compound & symmetry & system & functional & remark & result \\
\hline
gaseous Ta(OEt)3⁻ & - & anion of: triethoxotantalum & ωB97M-V//ωB97X-D3(BJ) & the ion is at best metastable & ground-state spin multiplicity 2 \\
decomposition SiFCH₃* → SiCH₃* + F* over MnP-structured RhSi (011), Si termination, axes b < a < c & - & - & RPBE//rev-vdW-DF2 & not checked against measurements & reaction energy (each species adsorbed separately) -0.21 eV \\
4H-silicon carbide & - & vacancy-assisted diffusion of substitutional B on C sites, path: the lowest for long-range travel within one plane, charge +1 & r²SCAN & not checked against measurements & migration barrier 5.37 eV \\
amorphous AlOF model & - & reaction Al* + 3 F* + 3 Ga(NMe2)3(g) → Al vacancy + Al(NMe2)3(g) + 3 GaF(NMe2)2(g) at a top Al atom (originally bonded to 4 F and 2 O), in a rebuilt form of the surface, 1.39 nm² cell & rev-vdW-DF2//r2SCAN+rVV10 & r2SCAN+rVV10 missed its lab check on which materials etch; one site of one small amorphous model & overall reaction energy per atom removed 5.61 eV \\
NF₃ on a fluorinated rutile TiO₂(110) slab with 5.2 terminal and 5.2 bridging F per square nanometre & - & coverage 0.87 per nm², intact & ωB97M-V//r2SCAN+rVV10 & not checked against measurements; depends on the slab's thickness; the surface is metastable, as it has a lower form & adsorption energy (negative if bound) -0.19 eV \\
diamond cubic silicon & - & Nb_Si center & r2SCAN with HSE06 band edges & - & zero phonon line (hole capture at charge -1) 0.71 eV \\
Cu (copper) & Fm-3m, cubic & interstitial C paired with Zn substituting for Cu, 108-site supercell, 2.03 Å apart, sharing 4 host neighbours, C beside 5 Cu & r²SCAN & - & shortest C-Cu distance 1.89 Å \\
wurtzite aluminum nitride & P6₃mc, hexagonal & O_N–V_Al complex, charge -1, spin 1/2, about C1 symmetry, nucleus: N with 4 Al at 1.88 to 1.90 Å, 2.9 Å from the atom with the most spin & PBEsol on HSE06 geometries & - & isotropic ¹⁴N hyperfine coupling a 2.13 MHz; axial ¹⁴N hyperfine coupling b (A∥ = a + 2b) 1.67 MHz; quadrupole coupling eQVzz/h of ¹⁴N 0.01 MHz; net spin on the atom (in its Voronoi cell) 0.030 electrons \\
(31-41) TB in h.c.p. Ru & - & - & PBEsol & not checked against measurements & work of separation 5.31 J/m² \\
amorphous InGaZnO₄ cooled from the melt at 270 K/ps & - & Ga atom (bonded to 4 O; 3.82 Å from the defect) at interstitial H (charge +1; as a hydroxyl; nearest metals Zn at 2.5 Å, Zn at 2.5 Å, In at 2.7 Å, Ga at 3.0 Å and Ga at 3.0 Å) & LAK on r2SCAN geometries & such values missed their lab check; a learned potential made the glass & quadrupole coupling C_Q of ⁷¹Ga 8.0 MHz \\
PtSi (platinum silicide) & Pnma, orthorhombic & unsupported (010) film with a thickness of 0.9 nm, made, 5 atomic layers, 300 K, current along [100] & PBEsol + non-self-consistent spin-orbit coupling on rescaled r2SCAN geometries & not checked against measurements & ballistic conductance per width (Fermi level shifted by -0.2 eV) 4.78 G₀/nm; ballistic conductance per width (Fermi level shifted by -0.1 eV) 4.87 G₀/nm; ballistic conductance per width (Fermi level shifted by +0.1 eV) 4.51 G₀/nm; ballistic conductance per width (Fermi level shifted by +0.2 eV) 4.54 G₀/nm \\
NH2 adsorbed on amorphous Al2O3 with 7.2 F per nm² & - & coverage 0.90 per nm², intact & r2SCAN+rVV10 & not checked against measurements; one small patch, and a learned potential made the glass; the surface is metastable, as it has a lower form & adsorption energy (negative if bound) -1.50 eV \\
gas-phase reaction Cu(acac)(C2Me2) → Cu(acac) + butyne & - & C2Me2: 2-butyne, acac: acetylacetonato, butyne: 2-butyne & r2SCAN-D4//PBE0-D3(BJ) & this method missed its lab check & bond dissociation enthalpy at 298 K 195.3 kJ/mol \\
gaseous tetrakis(isocyanato)silane (Si(NCO)4) & - & O atom (bonded to C; one of 4 alike), isolated molecule & r2SCAN+rVV10 & - & bond length O-C 1.16 Å \\
Mo (molybdenum) & Im-3m, cubic & unsupported (110) film with a thickness of 1.34 nm, made, 6 atomic layers & r²SCAN & - & relaxed interlayer spacing (layers 1 and 2 from the top) 2.123 Å; relaxed interlayer spacing (layers 2 and 3 from the top) 2.245 Å; relaxed interlayer spacing (layers 3 and 4 from the top) 2.238 Å \\
α-In₂Se₃/α-In₂Se₃ bilayer (top layer fourfold side down, bottom layer fourfold side up) undergoing interlayer translation from AcBbA BcCaB to AcBbA CaAbC & - & sites lettered from the bottom, anions in capitals & LDA & not checked against measurements; a layer's own planes slip at some shifts, so it may keep its form only by symmetry & lattice constant (fixed at the lone layer's) 3.982 Å; change in the electrostatic potential step (vacuum above minus below) 27.4 mV; switchable 2D polarization (half the magnitude of the change in the vertical dipole per area) 0.121 pC/m; peak interlayer shear stress 342 MPa \\
interstitial H₂ molecule in amorphous In-Ga-Zn oxide (In:Ga:Zn = 2:1:2) & - & mean over sites beside voids & r2SCAN + transition-state theory & a learned potential made the glass; not checked against measurements & log10 of the lowest-barrier hop's rate per second (charge 0, H2 moves to another place, at 100 °C) 2.5; log10 of the lowest-barrier hop's rate per second (charge 0, H2 moves to another place, at 250 °C) 5.4; log10 of the lowest-barrier hop's rate per second (charge 0, H2 moves to another place, at 400 °C) 7.0 \\
SiBr₃CH₃_ads → SiBr₂CH₃_ads + Br_ads on silicon-terminated NbSi₂(10-12) & - & - & harmonic transition-state theory on optB88-vdW//rev-vdW-DF2 & the same calculation in rev-vdW-DF2 missed its lab check on barriers; the surface itself rearranges & log10 of the forward rate constant in s⁻¹ (200 °C) 8.5; log10 of the forward rate constant in s⁻¹ (300 °C) 9.2; log10 of the forward rate constant in s⁻¹ (400 °C) 9.7; log10 of the backward rate constant in s⁻¹ (300 °C, per site at unit coverages) -1.1; log10 of the reaction probability per collision from the gas (300 °C) -3.1 \\
amorphous SiO2 with 4.1 OH per nm² & - & bis(cyclopentadienyl)ruthenium adsorbed on a full inhibitor layer of bis(dimethylamino)dimethylsilane (bound by SiMe2(NMe2)2 + H* → SiC4H12N* + C2H7N; 2.1 per nm²), 1.45 nm² cell & rev-vdW-DF2//r2SCAN+rVV10 & not checked against measurements; one patch of a glass that a learned potential made; the slab has a lower form & molecular adsorption energy (negative if bound) -0.69 eV \\
hydroxylated m-ZrO₂(-111) with 4.5 bridging OH/nm² & - & reaction O-H* + HfCl4 → O-HfCl3* + HCl at a full inhibitor layer of butanethiol (bound by BuSH + OH* → C4H9S* + H2O; 3.0 per nm²), 1.33 nm² cell, gas at 10 Pa & transition-state theory on r2SCAN+rVV10 & not checked against measurements; from a constrained structure, not a true saddle; the products lie above the transition state; with estimated vibrations & log10 of the net rate per site in s⁻¹, ignoring competing reactions (150 °C) -1.0; log10 of the net rate per site in s⁻¹, ignoring competing reactions (250 °C) 1.8; log10 of the net rate per site in s⁻¹, ignoring competing reactions (350 °C) 3.5 \\
uncharged aqueous species [Cr(OH)₃(H₂O)₃] & - & octahedral, quartet & ωB97M-V/SMD//B3LYP-D4 with no outer waters & - & Wiberg bond order from Cr to hydroxide 0.58; Wiberg bond order from Cr to water 0.22 \\
bare W(100) & - & one impact of a neutral 15 eV He atom, incident along the normal, on a line that passes 0.46 Å from W at the top and 1.80 Å from W 1.5 Å below the top, slab at 0 K, depths below the host's highest atom, negative above it & r2SCAN molecular dynamics & one trajectory, not a mean & kinetic energy of the projectile (at 0.5 fs) 14.97 eV; kinetic energy of the projectile (at 2.9 fs) 14.91 eV; kinetic energy of the projectile (at 5.3 fs) 14.76 eV; kinetic energy of the projectile (at 7.8 fs) 13.54 eV; kinetic energy of the projectile (at 10.5 fs) 2.17 eV; kinetic energy of the projectile (at 11.9 fs) 6.52 eV \\
dissociation of adsorbed SiI₂ into adsorbed SiI and adsorbed I on the Si-terminated (021) surface of C49-TiSi₂ (indexed with a < c < b) & - & - & rev-vdW-DF2 & the saddle has no imaginary mode on a rigid slab & Si-I distance in the transition state (breaking bond) 3.16 Å; net Bader charge on the adsorbate in the transition state -0.45 e; zero-point correction to the forward barrier 0.00 eV \\
baddeleyite-type hafnium oxide & - & Tiᵢ center, charge +2 & r²SCAN & such values missed their lab check; the ground state's spin is unsure & initial-state O 1s binding-energy shift from the perfect crystal (mean over 2 atoms 1.9 Å from the defect's centre) 1.18 eV; initial-state O 1s binding-energy shift from the perfect crystal (mean over 2 atoms 2.0 Å from the defect's centre) 0.94 eV; initial-state O 1s binding-energy shift from the perfect crystal (mean over 2 atoms 2.5 Å from the defect's centre) 0.69 eV; initial-state O 1s binding-energy shift from the perfect crystal (mean over 2 atoms 3.1 Å from the defect's centre) 0.43 eV; initial-state O 1s binding-energy shift from the perfect crystal (one atom 3.4 Å from the defect's centre) 0.36 eV \\
second intermediate in the aqueous cleavage of the Si-Si bond of Si(OH)-Si at a corner of a ten-atom cage cut from silicon and capped with H, as on a (111) face (a cluster model of silicon) by water & - & 3 further explicit waters, in pure water, associative path; at this point: with the bond broken and a new group on the center & B3LYP-D4/C-PCM & - & Si-Si distance (bond to the leaving group) 4.135 Å \\
SiO2 on Si(001) & - & Si atom (bonded to 3 Si at 2.35 to 2.40 Å; 0.0 Å from the defect's centre; 0.4 Å into the Si from the interface) at a Si dangling bond (backed by three Si, a model of the Pb1 centre) (charge -1; 0.4 Å into the Si from the interface) in a stack & HSE06 ΔSCF & atoms' shifts narrowly missed their lab check; one small model of the interface; the frozen core made Si's shifts 12% too large in test molecules & core-level Si 2p binding-energy shift (relative to the mean line inside the Si without the defect) -1.51 eV \\
gas-phase DEA channel Ru(C₆H₆)(C₄H₆) + e⁻ → Ru(C₄H₆)⁻ + C₆H₆ & - & ligand: butadiene & PBE0-D3(BJ)//ωB97X-D3(BJ) & not checked against measurements & thermochemical threshold energy at 0 K 2.60 eV \\
gaseous PtBr(CO) & - & name: bromo(carbonyl)platinum & r2SCAN-D4//ωB97X-D3(BJ) & not checked against measurements & vertical ionization energy 9.69 eV; adiabatic ionization energy 9.55 eV; anion vertical detachment energy 3.78 eV \\
reactant complex of the gas-phase abstraction Mo(PhEt)2 + H → Mo(cyclo[C(CH2CH2)CHCHCHCHCH])(PhEt) + H2 & - & doublet; PhEt: ethylbenzene & PBE0-D3(BJ)//ωB97X-D3(BJ) & not checked against measurements & enthalpy at 298 K relative to the separated reactants -1.7 kJ/mol \\
gas-phase reaction AlH(CH3)Cl → AlH(CH3) + Cl & - & - & CCSD(T)//PBE0-D3(BJ) & not checked against measurements & reaction enthalpy at 298 K 503.9 kJ/mol \\
gas-phase fragmentation [NiCl(NH₂)]⁺ → [NiCl]⁺ + NH₂ & - & - & ωB97M-V//ωB97X-D3(BJ) & not checked against measurements; a ground state's spin is unsure; spin-contaminated & dissociation energy at 0 K 2.76 eV \\
pristine Si-terminated (101) surface of MnP-type IrSi & - & cut with its top layer 0.52 Å above the next (Si) layer, termination variant 1, primitive surface cell & PBEsol + Boltzmann transport & the same calculation in r2SCAN missed its lab check on pure metals & diffuseness 1 - p of electron scattering (share of drift momentum lost, 0 if specular) 0.741; added resistivity times thickness per surface of a thick film (averaged over current directions) 23.62 μΩ cm nm; added resistivity times thickness per surface of a thick film (current along [010]) 0.39 μΩ cm nm; added resistivity times thickness per surface of a thick film (current along [10-1]) 47.16 μΩ cm nm; diffuseness 1 - p of electron scattering (share of drift momentum lost, 0 if specular) (before relaxation) 0.687; added resistivity times thickness per surface of a thick film (if it were fully diffuse) 31.89 μΩ cm nm \\